First-principles data

At the HSE level, Pb substituting for Hf in ScHfN2 in P4/mmm (1 in 8) shows a substitution energy E_sub of 7.58 eV.
At the optB88-vdW level, a Sn-for-W substitution in monoclinic tungsten diphosphide (1-in-12 replacement) (remark: doubtful: it includes the strain energy of another functional's geometry) shows a substitution energy E_sub of 3.95 eV.
At the r²SCAN level, a N-for-O substitution (next to 2 Nb) in NaBa₃Nb₂O₉ (sodium barium niobium oxide) in P3̄m1, trigonal (1-in-18 replacement) shows a substitution energy E_sub of 4.95 eV.
At the r²SCAN level, a Ga-for-Sn substitution in MgTl₂SnS₄ (magnesium thallium tin sulfide) in I4̄2m, tetragonal (1-in-4 replacement) shows a substitution energy E_sub of 0.22 eV.
At the HSE level, a Bi-for-Ge substitution (next to 4 Si) in GeSi in P4̄m2, tetragonal (1-in-32 replacement) (remark: doubtful: it includes the strain energy of another functional's geometry) shows a substitution energy E_sub of 1.71 eV.
According to r²SCAN, a Co-for-Rh substitution in MgRh₂NiC (magnesium rhodium nickel carbide) in P4/mmm, tetragonal (1-in-12 replacement) has a substitution energy E_sub of 0.88 eV.
According to SCAN+rVV10, a S-for-As substitution (site 4 of 4) in Al₂As₄Ga₅Sb₃ in Cm, monoclinic (1-in-12 replacement) (remark: doubtful: it includes the strain energy of another functional's geometry) has a substitution energy E_sub of 0.04 eV.
At the MS-B86bl level, an Al-for-Sn substitution in S₄Se₂Sn₂Ta in P3̄m1, trigonal (1-in-8 replacement) (remark: doubtful: it includes the strain energy of another functional's geometry) shows a substitution energy E_sub of -1.13 eV.
At the r²SCAN level, a Mg-for-vanadium substitution in L10 IrV (1-in-16 replacement) shows a substitution energy E_sub of 0.73 eV.
According to HSE, an Au-for-Sn substitution in intermetallic Ti₅Sn₃ in P6₃/mcm, hexagonal (1-in-12 replacement) has a substitution energy E_sub of 0.48 eV.
According to DFT-LDA, a Ge-for-As substitution (next to 4 Al) in Al₃As₃GaP in Amm2, orthorhombic (1-in-18 replacement) (remark: doubtful: it includes the strain energy of another functional's geometry) has a substitution energy E_sub of 1.95 eV.
At the DFT-LDA level, a Pd-for-Mo substitution in scheelite-type calcium molybdate in I4₁/a, tetragonal (1-in-4 replacement) (remark: doubtful: it includes the strain energy of another functional's geometry) shows a substitution energy E_sub of 11.09 eV.
At the PET-MAD-S 1.6 (machine-learned potential) level, a Sr-for-Nb substitution (site 1 of 3) in niobium diselenide in P6̄m2, hexagonal (1-in-12 replacement) (remark: doubtful: it includes the strain energy of another functional's geometry) shows a substitution energy E_sub of -0.05 eV.
According to DFT-LDA, a Hf-for-Ti substitution in TiNi₂Si₆ (titanium nickel silicide) in P3̄m1, trigonal (1-in-4 replacement) (remark: doubtful: it includes the strain energy of another functional's geometry) has a substitution energy E_sub of 0.10 eV.
At the BEEF-vdW level, a Co-for-Zn substitution in chalcopyrite-type zinc silicon phosphide (1-in-8 replacement) shows a substitution energy E_sub of 1.03 eV.
At the PET-OMat-S (machine-learned potential) level, Sn substituting for Cu in Cu2ZnSiS4 in Pmn21 (1 in 8) shows a substitution energy E_sub of 1.90 eV.